First-principles data

Pd$_{2}$Si in P$\bar{6}$2m, Sb at the Pd position, lowest-energy inequivalent site by r2SCAN => q$_{Bader}$(Sb) 0.46 e, μ(Sb) 0 μB, defect relaxation volume 16.4 Å^3, nearest Sb–Pd separation 2.60 angstrom, nearest Sb–Si separation 2.94 angstrom
hydroxylated α-Al2O3(0001), with 15.3 bridging OH per nm², Sb atom (in C4H12N2Sb; bonded to 2 N, and to O of the surface) of the adsorbed product of the step O-H* + Sb(NMe2)3 → O-Sb(NMe2)2* + HNMe2, coverage 0.73 per nm² by r2SCAN on r2SCAN+rVV10 geometries (remark: the product may have lower forms; less sure, as electrons probably drifted into a level that the hole pulls down) => Bader charge on core-ionised Sb, counting the hole's positive charge 2.05 e, adsorbate's uptake of Bader electrons in response to core ionisation (overstates the charge transfer) 0.28
Sb substituting for Ir in amorphous Ir$_{45}$Ta$_{55}$, mean value over the sites sampled by r2SCAN (remark: a learned potential made the glass) => net atomic charge of Sb from Bader analysis -0.16 e, Bader volume of Sb 18.8 Å^3, magnetic moment per Sb atom 0 μB, nearest-neighbour distance from Sb 2.62 angstrom
Ti2AlN in P63/mmc, Sb on Ti's site by r2SCAN => q$_{Bader}$(Sb) -1.45 e, μ(Sb) 0 μB, defect relaxation volume 9.3 Å^3, nearest Sb–Al separation 2.62 angstrom, nearest Sb–N separation 2.93 angstrom, nearest Sb–Ti separation 3.10 angstrom
ZrN in Fm$\bar{3}$m, Sb at the N position by r2SCAN => q$_{Bader}$(Sb) -1.39 e, μ(Sb) 0 μB, defect relaxation volume 24.3 Å^3, nearest Sb–Zr separation 2.57 angstrom, nearest Sb–N separation 3.29 angstrom
RhAl in Pm$\bar{3}$m, vacancy-mediated migration of Sb, initial configuration Sb on Rh site plus V(Rh), ground-state pair has Sb shifted to the Al site by r2SCAN => QTAIM charge of Sb in the ground-state configuration 0.00 e, magnetic moment of the antimony atom in the minimum-energy configuration 0 μB, relaxation volume Ω$_{rel}$ of the lowest-energy state 7.5 Å^3, shortest Sb-Rh distance in the lowest-energy state 2.58 angstrom, shortest Sb-Al distance in the lowest-energy state 2.77 angstrom
GaSb, Ga vacancy paired with a H interstitial, charge -2, atom: Sb with 1 H at 1.70 Å and 3 Ga at 2.65 to 2.66 Å, 1.7 Å from the defect by r2SCAN => net Bader charge on Sb in the ground state 0.06 e, Δq$_{Bader}$(Sb) relative to the pristine bulk 0.37 e